DFT results

Tricarbonyl(trimethylenemethane)ruthenium adsorbed on a full inhibitor layer of CF3C2H4SH (bound by CF3C2H4SH → C3H4SF3* + ½ H2; 5.7 per nm²) on clean Ru(0001) (10 Pa gas pressure, 1.57 nm² cell) was studied in transition-state theory on optB88-vdW//r2SCAN+rVV10 (remark: not checked against measurements; with estimated vibrations), where its common logarithm of the fraction of sites occupied by the intact molecule at equilibrium at 250 °C, disregarding reactions equals -10.7. Tricarbonyl(trimethylenemethane)ruthenium adsorbed on a full inhibitor layer of 1,3-diisopropylimidazol-2-ylidene (bound by IiPr + H* → C9H17N2*; 0.7 per nm²) on amorphous SiO2 with 4.1 OH per nm² (1.45 nm² cell, gas at 10 Pa) was studied in transition-state theory on optB88-vdW//r2SCAN+rVV10 (remark: not checked against measurements; one patch of a glass that a learned potential made; the slab has a lower form; with estimated vibrations), where its common logarithm of the fraction of sites occupied by the intact molecule at equilibrium at 250 °C, disregarding reactions equals -6.0. Within transition-state theory on rev-vdW-DF2//r2SCAN+rVV10, MoCl5 adsorbed on a full inhibitor layer of aniline (bound by aniline + OH* → C6H6N* + H2O; 3.3 per nm²) on hydroxylated hexagonal La2O3(0001), with 10.0 OH per nm² (1.20 nm² cell, gas at 10 Pa) (remark: not checked against measurements; the adsorbed precursor is ionized, so this holds only at about one per cell; the slab has a lower form; the surface has many forms, and lower ones may exist; with estimated vibrations) is found to have a common logarithm of the fraction of sites occupied by the intact molecule at equilibrium at 400 °C, disregarding reactions of -7.4. Within transition-state theory on rev-vdW-DF2//r2SCAN+rVV10, H2O adsorbed on a full inhibitor layer of trimethoxy(propyl)silane (bound by Si(nPr)(OMe)3 → SiC5H13O2* + CH3O*; 1.7 per nm²) on bare TiN(100) (1.78 nm² cell, gas at 10 Pa) (remark: r2SCAN+rVV10 missed its lab check on layers' densities and losses) is found to have a common logarithm of the fraction of sites occupied by the intact molecule at equilibrium at 250 °C, disregarding reactions of -7.5. H2O adsorbed on a full inhibitor layer of octylphosphonic acid (bound by OctPO3H2 → PC8H18O3* + ½ H2; 5.4 per nm²) on clean W(110) (10 Pa gas pressure, 1.48 nm² cell) was studied in transition-state theory on rev-vdW-DF2//r2SCAN+rVV10 (remark: r2SCAN+rVV10 missed its lab check on layers' densities and losses), where its common logarithm of the fraction of sites occupied by the intact molecule at equilibrium at 250 °C, disregarding reactions equals -9.4. Dicarbonyl(cyclopentadienyl)cobalt adsorbed on a full inhibitor layer of acetic acid (bound by AcOH → C2H3O2* + ½ H2; 6.7 per nm²) on clean Cu(111) (10 Pa gas pressure, 1.48 nm² cell) was studied in transition-state theory on optB88-vdW//r2SCAN+rVV10 (remark: not checked against measurements; with estimated vibrations), where its common logarithm of the fraction of sites occupied by the intact molecule at equilibrium at 250 °C, disregarding reactions equals -8.6. Within transition-state theory on ωB97M-V//r2SCAN+rVV10, diethylzinc adsorbed on a full inhibitor layer of butanethiol (bound by BuSH + OH* → C4H9S* + H2O; 3.3 per nm²) on amorphous HfO2 with 6.7 OH per nm² (1.19 nm² cell, gas at 10 Pa) (remark: not checked against measurements; one patch of a glass that a learned potential made; with estimated vibrations) is found to have a common logarithm of the fraction of sites occupied by the intact molecule at equilibrium at 250 °C, disregarding reactions of -6.6. (1-ethyl-1,4-cyclohexadiene)(ethylbenzene)ruthenium adsorbed on amorphous Al2O3 with 7.2 F per nm² (1.11 nm² cell, gas at 10 Pa) was studied in transition-state theory on ωB97M-V//r2SCAN+rVV10 (remark: not checked against measurements; one patch of a glass that a learned potential made; the slab has a lower form), where its common logarithm of the fraction of sites occupied by the intact molecule at equilibrium at 250 °C, disregarding reactions equals -1.3. Within transition-state theory on rev-vdW-DF2//r2SCAN+rVV10, H2O adsorbed on a full inhibitor layer of butylphosphonic acid (bound by BuPO3H2 → PC4H10O3* + ½ H2; 5.2 per nm²) on bare TaN(100) (cubic, distorted) (10 Pa gas pressure, 1.54 nm² cell) (remark: r2SCAN+rVV10 missed its lab check on layers' densities and losses; the ideal slab's distortion is peculiar to this cell; the reference surface relaxed to a lower form) is found to have a common logarithm of the fraction of sites occupied by the intact molecule at equilibrium at 250 °C, disregarding reactions of -8.3. HfCl4 adsorbed on a full inhibitor layer of butanethiol (bound by BuSH → C4H9S* + ½ H2; 5.0 per nm²), less one molecule per cell, on Mo(110), with half a layer of O in threefold hollows (2×1) (1.82 nm² cell, gas at 10 Pa) was studied in transition-state theory on optB88-vdW//r2SCAN+rVV10 (remark: not checked against measurements; the reference layer relaxed to a lower form; with estimated vibrations), where its common logarithm of the fraction of sites occupied by the intact molecule at equilibrium at 250 °C, disregarding reactions equals -7.9. MoF6 adsorbed on hydroxylated wurtzite ZnO(0001) (5.6 bridging OH/nm²) (10 Pa gas pressure, 1.08 nm² cell) was studied in transition-state theory on r2SCAN+rVV10 (remark: not checked against measurements; includes a rearrangement of the surface; the polar slab has an unscreened field), where its common logarithm of the fraction of sites occupied by the intact molecule at equilibrium at 250 °C, disregarding reactions equals 0.0. Within transition-state theory on rev-vdW-DF2//r2SCAN+rVV10, H2 adsorbed on a full inhibitor layer of acetylacetone (enol) (bound by Hacac → C5H7O2* + ½ H2; 2.7 per nm²) on clean Co(0001) (10 Pa gas pressure, 1.47 nm² cell) (remark: r2SCAN+rVV10 missed its lab check on layers' densities and losses) is found to have a common logarithm of the fraction of sites occupied by the intact molecule at equilibrium at 250 °C, disregarding reactions of -8.1. MoO2Cl2 adsorbed on a full inhibitor layer of (dimethylamino)trimethylsilane (bound by SiMe3(NMe2) → SiC5H14N* + ½ H2; 1.9 per nm²), less one molecule per cell, on clean Ir(111) (10 Pa gas pressure, 1.59 nm² cell) was studied in transition-state theory on optB88-vdW//r2SCAN+rVV10 (remark: not checked against measurements; with estimated vibrations), where its common logarithm of the fraction of sites occupied by the intact molecule at equilibrium at 400 °C, disregarding reactions equals 0.0. Within transition-state theory on r2SCAN+rVV10, pentakis(dimethylamido)tantalum adsorbed on amorphous RuO2 film on Ru(0001) bearing 3.8 OH/nm² (model of the native oxide on Ru) (10 Pa gas pressure, 1.57 nm² cell) (remark: not checked against measurements; one patch of a glass that a learned potential made) is found to have a common logarithm of the fraction of sites occupied by the intact molecule at equilibrium at 250 °C, disregarding reactions of 0.0. Bis(N,N'-diisopropylacetamidinato)cobalt adsorbed on amorphous Si3N4 with 4.3×10¹⁴ cm⁻² NH2 and 4.3×10¹⁴ cm⁻² NH (10 Pa gas pressure, 2.33 nm² cell) was studied in transition-state theory on HSE06-D3(BJ)//r2SCAN+rVV10 (remark: not checked against measurements; one patch of a glass that a learned potential made; the slab has a lower form), where its common logarithm of the fraction of sites occupied by the intact molecule at equilibrium at 250 °C, disregarding reactions equals -2.9. Within transition-state theory on r2SCAN+rVV10, HfCl4 adsorbed on a full inhibitor layer of butylphosphonic acid (bound by BuPO3H2 + OH* → PC4H10O3* + H2O; 1.4 per nm²), less one molecule per cell, on amorphous WO3 with 4.1 OH per nm² (a model of tungsten's native oxide) (1.46 nm² cell, gas at 10 Pa) (remark: not checked against measurements; one patch of a glass that a learned potential made; with estimated vibrations) is found to have a common logarithm of the fraction of sites occupied by the intact molecule at equilibrium at 250 °C, disregarding reactions of -2.0. H2 adsorbed on Cu2O(100) with 5.6 bridging OH per nm² (a model of copper's native oxide), carrying the product of O-H* + RuCpEt(CO)2 → O-RuEt(CO)2* + CpH (10 Pa gas pressure, 1.43 nm² cell) was studied in transition-state theory on HSE06-D3(BJ)//r2SCAN+rVV10 (remark: not checked against measurements; the precursor's own reaction is doubtful), where its common logarithm of the fraction of sites occupied by the intact molecule at equilibrium at 250 °C, disregarding reactions equals -7.7. B2H6 adsorbed on germanium (100) surface, 2×1 dimer reconstruction, with one hydrogen atom on each dimer atom (10 Pa gas pressure, 1.28 nm² cell) was studied in transition-state theory on ωB97M-V//r2SCAN+rVV10 (remark: not checked against measurements), where its common logarithm of the fraction of sites occupied by the intact molecule at equilibrium at 250 °C, disregarding reactions equals -8.1.